the reaction Al(CH3CH(CH2)CH3)* + H* → Al* + CH3CH(CH3)CH3* on Al/Cu-terminated η2-CuAl(001) (axes b < c < a) was studied in optB88-vdW//rev-vdW-DF2 (remark: this method puts whole depositions too far uphill), where its reaction energy relative to isolated adsorbed species, without coadsorbate interactions equals -0.17 eV.

The reaction F* + H* → HF(g) (recombinative desorption) at two neighbouring top atoms (Ge-F and Ge-H) on otherwise H-terminated Si(111) (in-plane supercell area 1.15 nm²) was studied in r2SCAN+rVV10 (remark: not checked against measurements; a state with two lone dangling bonds may have a lower, spin-polarized form), where its net reaction energy to the desorbed, separated products equals 2.13 eV, its ΔE(ads. products), pre-desorption reaction energy equals 1.73 eV and its desorption energy of the volatile product equals 0.40 eV.

the elementary step CO2* → CO* + O* on the Si-terminated (210) surface of HfSi (cell with b < c < a) was studied in RPBE//rev-vdW-DF2 (remark: not checked against measurements), where its reaction energy relative to isolated adsorbed species, without coadsorbate interactions equals -0.84 eV.

Within r2SCAN+rVV10//rev-vdW-DF2, the reaction Ti(cyclo[CCHCHCHCHCH])(C6H6)* → Ti(C6H6)* + cyclo[CCHCHCHCHCH]* on Si-terminated TiSi(210) (axes b < c < a) (remark: this method puts whole depositions too far uphill; an adsorbate's ring lies on the surface, and has nearly left its metal) is found to have a reaction energy relative to isolated adsorbed species, without coadsorbate interactions of -0.05 eV.

the reaction CH3N* → CH3* + N* on Pt(111) was studied in rev-vdW-DF2 (remark: not checked against measurements), where its reaction energy relative to isolated adsorbed species, without coadsorbate interactions equals 0.42 eV.

Within rev-vdW-DF2, the elementary step cyclo[CCHCHCHCHCH]* → cyclo[CCCHCHCHCH]* + H* on the Ir(100) surface (remark: not checked against measurements) is found to have a reaction energy relative to isolated adsorbed species, without coadsorbate interactions of -0.30 eV.

Within rev-vdW-DF2//r2SCAN+rVV10, the reaction Si2H5* + H* → SiH2* + SiH4(g) (elimination from an adsorbed fragment; the group's SiH3 leaves with the other site's H) at two bonded surface atoms (Ge-Si2H5 and Ge-H) on otherwise H-terminated Ge(110) (in-plane supercell area 1.36 nm²) (remark: not checked against measurements) is found to have a reaction energy to the separated products at the best site found of 1.50 eV.

Within r2SCAN on r2SCAN+rVV10 geometries, the reaction Ta-N + H2 → Ta-H + H-N of one molecule with one Ta-N bond in non-crystalline Ta3N5 (one bond chosen as representative, 2.18 Å long, coordination 6 N at the attacked Ta and 3 Ta at the leaving N, angles to the bond at that N 92° and 95°) (remark: the same calculation in r2SCAN+rVV10 missed its lab check on reaction energies; a learned potential made the glass; other bonds change too; the search is unsure in glasses with a metal; the attacked bond doesn't fully break) is found to have an E(product) − E(empty glass) − E(free molecule) of 0.70 eV.

the CO* → C* + O* step on the Si-terminated NiSi2(111) surface at an Si precoverage of 15.6 atoms per nm² (slab cell with a surface area of 1.15 nm²) was studied in rev-vdW-DF2 (remark: not checked against measurements; the surface itself rearranges; an adsorbed state may be short-lived), where its reaction energy relative to isolated adsorbed species, without coadsorbate interactions equals -0.37 eV.

Within HSE06-D3(BJ)//r2SCAN+rVV10, the reaction Al(CH3)2* → AlCH3* + CH3* (decomposition of an adsorbed fragment; the group's CH3 moves to a surface In atom that is bonded to its site, and its Al atom bonds to a surface P atom that is two bonds from its site) at two bonded surface atoms (In-CH3 and P-Al(CH3)2) on otherwise adsorbate-free InP(110) surface (in-plane supercell area 1.47 nm²) (remark: not checked against measurements; the initial surface has a lower form; the surface rearranged as it relaxed) is found to have a reaction energy ΔE of 0.19 eV.

Within HSE06-D3(BJ)//r2SCAN+rVV10, the ligand transfer F* + SiBr4 → Br* + SiFBr3, which hands Br to a top In atom (originally bonded to 3 O and 3 F) on fluorinated In2O3(111) surface of the bixbyite phase at a F coverage of 3.4 nm⁻² (1.78 nm² slab cell) (remark: not checked against measurements) is found to have an overall reaction energy, separated reactants to separated products of -1.22 eV, a reaction energy with products still adsorbed, relative to the separated reactants of -1.92 eV and an energy to desorb the gaseous product of 0.70 eV.

Within r2SCAN+rVV10, the etch step (*N)2(*NH)SiF + HF(g) + NH3(g) → (*N)2SiF2 + *NH2 + NH3(g) (HF breaking the Si-N back bond (to *NH), with NH3 as the proton's relay) on a-Si3N4 surface model with 4.3 NH2 sites and 4.3 NH sites per nm² (Si site, starting coordination 1 F (1.61 Å) + 3 N (1.70, 1.78, 1.82 Å), rupture of the 1.70 Å bond, lateral cell area 1.16 nm²) (remark: not checked against measurements; its edge-sharing tetrahedra may be unusually reactive; one patch of a glass that a learned potential made; one site of one small amorphous model; other bonds change too; the surface is metastable, as it has a lower form) is found to have an overall reaction energy (isolated reactants to isolated products) of 1.15 eV, a relative energy of the adsorbed product state (separated reactants = 0) of 1.01 eV and an E_des of the gaseous product of 0.14 eV.

Within r2SCAN+rVV10//rev-vdW-DF2, the reaction Al(N(CH3)2)2(dmap)* → Al(N(CH3)2)2* + dmap* on Al-terminated Ni2Al3(10-11) (dmap: 1-dimethylamino-2-propoxide) (remark: this method puts whole depositions too far uphill) is found to have a reaction energy relative to isolated adsorbed species, without coadsorbate interactions of -0.20 eV.

The reaction Ge2H5* + H* → GeH2* + GeH4(g) (elimination from an adsorbed fragment; the group's GeH3 leaves with the other site's H, and its Ge atom bonds to that site) at the two atoms of one dimer (Si-Ge2H5 and Si-H) on otherwise H-terminated Si(001)-(2×1) (A_cell = 2.36 nm²) was studied in HSE06-D3(BJ)//r2SCAN+rVV10 with a ωB97M-V cluster correction (remark: not checked against measurements; other bonds change too), where its E(separated products) − E(initial state) equals 1.66 eV, its ΔE to the adsorbed products (before desorption) equals 1.34 eV and its energy of desorption of the volatile reaction product equals 0.31 eV.

The reaction ZrCp(NMe2)3 → Zr(C5H5)(NMe2)2* + NMe2* (dissociative adsorption) on bare siloxane-terminated α-quartz SiO2(0001) (A_cell = 1.44 nm²) was studied in HSE06-D3(BJ)//r2SCAN+rVV10 (remark: not checked against measurements; another bond may react more easily; may be largely strain), where its relative energy of the product (non-interacting reactants taken as zero) equals 2.09 eV.

Within rev-vdW-DF2 on r2SCAN+rVV10 geometries, the reaction Si-F + H2S → Si-SH + HF of one molecule with one Si-F bond in Si36F8O68 model of FSG (SiOF) containing 7 atom % F (at one 1.58 Å Si–F bond selected for a low transition-state energy, attacked Si coordinated by 1 F and 3 O, leaving F by 1 Si) (remark: the same calculation in r2SCAN+rVV10 missed its lab check on reaction energies; the glass is a bond-switching model) is found to have a ΔE_rxn (vs. free molecule + empty glass, by-product removed to the gas phase, negative = favourable) of 0.70 eV.

the Si3H8* → SiH3SiHSiH3* + H* step on CsCl-type RuSi(110) with Ru/Si termination and a tmm precoverage of 2.1 nm⁻² (0.97 nm² cell, tmm: trimethylenemethane) was studied in r2SCAN+rVV10//rev-vdW-DF2 (remark: not checked against measurements; an adsorbate has partly split; it may split as it lands; the surface itself rearranges; a bond is so stretched that an adsorbate may be little more than its pieces; the layer rearranges into a higher form than its reference, and a lower one may exist), where its reaction energy relative to isolated adsorbed species, without coadsorbate interactions equals 0.54 eV.

Within PBE0-D3(BJ) on r2SCAN+rVV10 geometries, the reaction Si-OH + HBr → Si-Br + H2O of one molecule with one Si-OH bond in OH-containing amorphous SiO2 (OH/Si molar ratio 1/6, cell composition Si36O75H6) (for cleavage of one typical Si–O bond of length 1.61 Å, Si center bound to 4 O, departing O bound to 1 H and 1 Si, Si–O–H angle 120°) (remark: the same calculation in r2SCAN+rVV10 missed its lab check on reaction energies; the glass is a bond-switching model) is found to have a ΔE_rxn (vs. free molecule + empty glass, by-product removed to the gas phase, negative = favourable) of 0.31 eV.

Within r2SCAN+rVV10//rev-vdW-DF2, NH3* → NH2* + H* on Mo(110) precovered with 1.8 CH2CHCHCH2/nm² (slab cell with a surface area of 1.12 nm²) (remark: not checked against measurements; the layer has a lower arrangement that the search missed) is found to have a reaction energy relative to isolated adsorbed species, without coadsorbate interactions of -1.28 eV.

the loss of one F atom from adsorbed SiF3N(CH3)2 to the Si/Ti-terminated Ti5Si3(0001) surface, leaving SiF2N(CH3)2* and F* was studied in rev-vdW-DF2 (remark: not checked against measurements; the program warned about an electronic state), where its reaction energy relative to isolated adsorbed species, without coadsorbate interactions equals -1.46 eV.

Within rev-vdW-DF2, the reaction Al(N(CH3)2)3Cl* → Al(N(CH3)2)3* + Cl* on Al/Cu-terminated θ-CuAl2(101) (remark: this method puts whole depositions too far uphill; the surface itself rearranges) is found to have a reaction energy relative to isolated adsorbed species, without coadsorbate interactions of -0.02 eV.

adsorbed Si3H8 → adsorbed SiH3SiH2SiH2 + adsorbed H on Ni/Si-terminated NiSi(111) bearing 0.6 iPr-dad ligands per nm² (1.54 nm² cell, iPr-dad: 1,4-diisopropyl-1,4-diazabutadiene) was studied in rev-vdW-DF2 (remark: not checked against measurements; an adsorbed state may be short-lived), where its reaction energy relative to isolated adsorbed species, without coadsorbate interactions equals -1.27 eV.

Within rev-vdW-DF2, the reaction O2* → 2 O* on Rh(111) precovered with 3.0 PF3 per nm² (1.01 nm² cell) (remark: not checked against measurements) is found to have a reaction energy relative to isolated adsorbed species, without coadsorbate interactions of -2.62 eV.

the reaction SiHCl3* → SiHCl2* + Cl* on Si-terminated PtSi(011) (axes b < a < c) precovered with 6.3 Cl per nm² (1.58 nm² cell) was studied in optB88-vdW//rev-vdW-DF2 (remark: not checked against measurements; the layer rearranges into a higher form than its reference, and a lower one may exist), where its reaction energy relative to isolated adsorbed species, without coadsorbate interactions equals 0.81 eV.